Calculated properties

[RPBE] a single Cr adatom at an A step (with a square microfacet) of Al(111) (remark: the same calculation in r2SCAN+rVV10 missed its lab check on metal adatoms): atomic adsorption energy at the ascending step edge, relative to the free atom (negative if bound) = -2.632 eV
[RPBE] single Pd atom adsorbed at a close-packed step of Ag(100) (remark: the same calculation in r2SCAN+rVV10 missed its lab check on metal adatoms): atomic adsorption energy at the ascending step edge, relative to the free atom (negative if bound) = -2.629 eV